Calculations on an extra Li atom in amorphous AlN (charge +1, mean over cells' lowest sites) with DFT-r2SCAN (remark: this method missed its lab check; a learned potential made the glass) yield a distance from Li to its nearest atom of 1.90 Å.